Calculations on NaLiMn2S4 in Pm with MACE-MPA-0 (machine-learned potential) yield an atomic volume of 22 Å³ per atom.